According to r²SCAN, a Zn atom (bonded to 4 O; 3.15 Å from the defect) at an O vacancy holding two H (charge 0; as two H on metals; the missing O was bonded to 3 In and 1 Zn; nearest metals In at 1.8 Å, Zn at 2.0 Å, In at 2.2 Å, In at 2.6 Å and Ga at 3.5 Å) in amorphous InGaZnO4 (remark: such values missed their lab check; a learned potential made the glass; includes a lasting rearrangement of the glass; the sign means little, as η is near 1) has a C_Q (e²qQ/h) of ⁶⁷Zn of -15.3 MHz and a η (EFG) of 0.99.